Computed values

Calculations on Lu3Si5 on Si(110), with segregated Sb with r²SCAN yield an interfacial energy γ of 0.67 J m-2. With r²SCAN, we obtain for HfGe2 on Ge(001) an interfacial energy γ of 0.98 J m-2. With r²SCAN, we obtain for a V₂B₃ contact on β-Ga₂O₃(010) an interfacial energy γ of 2.30 J m-2. With r²SCAN, we obtain for a TiH₂ contact on ZnS(110) an interfacial energy γ of 0.61 J m-2. Calculations on a VB₂ contact on AlGaN₂(0001) with r²SCAN yield an interfacial energy γ of 2.24 J m-2. Calculations on a Mo₃S₄ contact on 6H-SiC(0001̄) with r²SCAN yield an interfacial energy γ of 1.93 J m-2. Calculations on a Ta₂B contact on SiGe(110) with r²SCAN yield an interfacial energy γ of 1.16 J m-2. Calculations on TiCr2 on AlSb(001) with r²SCAN yield an interfacial energy γ of 0.57 J m-2. Calculations on Ni2Si on BeTe(110) with r²SCAN yield an interfacial energy γ of 1.71 J m-2. With r²SCAN, we obtain for a NiGa contact on InP(100) an interfacial energy γ of 0.80 J m-2. Calculations on a Ni₂P contact on ZnO(101̄0) with r²SCAN yield an interfacial energy γ of 1.35 J m-2. Calculations on a Zr contact on InP(100) with r²SCAN yield an interfacial energy γ of -2.11 J m-2. With r²SCAN, we obtain for a ScSi contact on β-Ga₂O₃(100) an interfacial energy γ of -3.81 J m-2. With r²SCAN, we obtain for a ZrGe contact on Ge(100) an interfacial energy γ of 1.41 J m-2. Calculations on TaSi2 on Si(001), with segregated P with r²SCAN yield an interfacial energy γ of 1.46 J m-2. With r²SCAN, we obtain for CaSi2 on 4H-SiC(0001) an interfacial energy γ of 1.43 J m-2. Calculations on a ZrRu contact on Si(111) with r²SCAN yield an interfacial energy γ of 0.41 J m-2. With r²SCAN, we obtain for a Pd₃Sn contact on ZnO(0001) an interfacial energy γ of 0.98 J m-2. With r²SCAN, we obtain for YZn12 on Si(111) an interfacial energy γ of 0.81 J m-2. Calculations on ZrGa on AlGaN2(0001) with r²SCAN yield an interfacial energy γ of 0.91 J m-2. With r²SCAN, we obtain for Er3Si5 on Cd2SeTe(110) an interfacial energy γ of -0.32 J m-2. Calculations on a VPt₃ contact on SiGe(100) with r²SCAN yield an interfacial energy γ of -0.56 J m-2. Calculations on ScSi on Ge(110) with r²SCAN yield an interfacial energy γ of 0.23 J m-2. With r²SCAN, we obtain for a HfNi₂Si₂ contact on AlGaN₂(0001̄) an interfacial energy γ of 0.52 J m-2.